Compound; Case; Theory; Remark; ΔEa,app (covered − clean), with gas-phase reference states [eV]
Mo((CH₃)₃CN)2(N(CH₃)₂)2* → Mo((CH₃)₃CN)2(N(CH₃)₂)* + N(CH₃)₂* on Mo(110) with 5.7 CH₃/nm² preadsorbed; surface cell area 1.75 nm²; RPBE//rev-vdW-DF2; "the saddle has no imaginary mode on a rigid slab; getting through the layer probably has a higher barrier; it binds differently on the clean surface"; 4.68
reaction Ru(tmm)(CO)3* → Ru(tmm)(CO)2* + CO* on Ru(10-15) precovered with 8.9 CO per nm²; 1.69 nm² cell, tmm: trimethylenemethane; r²SCAN+rVV10//rev-vdW-DF2; "the same calculation in rev-vdW-DF2 missed its lab check on clean surfaces' barriers; the clean surface's value is doubtful"; 1.76